Compound	Space group	Theory	Result
KSO2Br	Pmmn	HSE06 hybrid DFT	calculated bandgap 2.68 eV
HfMn4Al8	I4/mmm	r2SCAN meta-GGA	Drude plasma frequency 3.42 eV; square root of the mean-square Fermi velocity 3.80 ×10⁵ m/s; ρλ 18.8 ×10⁻¹⁶ Ω m²; plasma frequency along the direction where it is lowest 3.03 eV; highest plasma frequency ω_p in any direction 3.60 eV; ρλ along the most favorable axis 17.5 ×10⁻¹⁶ Ω m²
BaFe2(PO4)2	P1	r2SCAN+U	average QTAIM charge of Ba 1.71 e; average QTAIM charge of Fe 1.51 e; average QTAIM charge of P 3.86 e; average QTAIM charge of O -1.56 e
La3NiCu3	Imm2	r2SCAN meta-GGA	formation energy from the elements -0.19 eV atom⁻¹
Sr2Ni2Zn	C2/c	r2SCAN meta-GGA	shortest Ni–Zn distance 2.43 angstrom; shortest Sr–Ni distance 3.07 angstrom
Mn2Fe3Nb(PO4)6	R3	HSE06 hybrid DFT	largest unsigned sphere-projected magnetic moment among manganese sites 4.36 Bohr magnetons; largest unsigned sphere-projected magnetic moment among iron sites 4.07 Bohr magnetons
cesium hydride	Pm-3m	r2SCAN+rVV10	average volume of cesium atoms by Bader partitioning 35.2 Å^3; average volume of hydrogen atoms by Bader partitioning 18.1 Å^3
KMo(SO4)2	P-3	r2SCAN+U	n(O 2p) per atom summed over filled states 4.9; normalized first moment of the occupied O 2p projected density of states about the VBM -4.06 eV
YbMnSi2O7	C2	r2SCAN+U	m(Yb) 0.94 Bohr magnetons; m(Mn) 3.36 Bohr magnetons
C4H18B12	C2/c	r2SCAN+rVV10	formation energy from the elements -0.12 eV atom⁻¹
Ca10Si3O12(SO4)3F2	P-6	r2SCAN meta-GGA	V_zz(Si) -0.60 ×10²¹ V/m²; η of the EFG at Si 0.72; V_zz(S) 0.61 ×10²¹ V/m²; η of the EFG at S 0.28; S quadrupolar coupling constant C_Q (absolute value) 1.03 MHz; position of the highest-frequency peak in the sulfur NQR spectrum 0.522 MHz
CoGeTeO6	P-31c	r2SCAN+U shifted to the HSE06 gap	real part of the refractive index at 589 nm with the electric field perpendicular to c 2.02; n (E ∥ c, λ = 589 nm) 1.95
Na2Cu2PuSe4	C2/m	r2SCAN meta-GGA	Cu 3d partial density of states at the Fermi level per eV per Cu atom 0.26; Pu 6d partial density of states at the Fermi level per eV per Pu atom 0.045; Pu 5f partial density of states at the Fermi level per eV per Pu atom 2.59; Se 4p partial density of states at the Fermi level per eV per Se atom 0.21
CrV2O6	C2/m	r2SCAN+U	resistivity × MFP, worst axis 309 ×10⁻¹⁶ Ω m²; current spin polarization 100 %
K2NbI2Br4	C2/m	r2SCAN+rVV10	magnitude of the Nb spin magnetic moment with spin-orbit coupling 0.68 Bohr magnetons
CsAuI6	P-1	r2SCAN+rVV10	electron band mass 1.20 m_0